Calculated properties

Calculations on a neutral Sr-on-Ti antisite (Sr_Ti) in Ti2TaSr3O9 (P-3m1, no. 164) (45-atom supercell) with DFT (PBEsol) yield a density of states within about 0.4 eV of the Fermi energy of 0.140 states/eV per atom.

With GFN1-xTB (tight binding), we obtain for substitutional Ga on the Si site (Ga_Si) (site 2 of 5) in Si4C (Imm2, no. 44) (site fraction 1/40) a density of states within about 0.4 eV of the Fermi energy of 0.110 states/eV per atom.

Calculations on a neutral Ag-on-In antisite (Ag_In) in In3AgAu3Pd2 (P-62m, no. 189) (27-atom supercell) with DFT (r2SCAN) yield a density of states within about 0.4 eV of the Fermi energy of 0.327 states/eV per atom.

Calculations on a neutral Rh-site vacancy (V_Rh) in Rh4Mg8Ca (C2/m, no. 12) (26-atom supercell) with r2SCAN+D3(BJ) yield a density of states within about 0.4 eV of the Fermi energy of 0.452 states/eV per atom.